Computed values

1. Ru(CH2C(CH)CH2)(CO)3 adsorbed on Ru(0001) precovered with 12.6 O per nm², 1.59 nm² cell: rev-vdW-DF2 net Bader charge of the adsorbate 0.21 e, adsorption-induced work function change -0.86 eV, ω_max of the adsorbate (harmonic) 3145 1/cm
2. Al(CH₃)Br/Mo(321): rev-vdW-DF2 (remark: some starts fell apart, so it may be short-lived) net Bader charge of the adsorbate -0.07 e, adsorption-induced work function change at a coverage of one adsorbate per 1.11 nm² -0.32 eV, ω_max of the adsorbate (harmonic) 2905 1/cm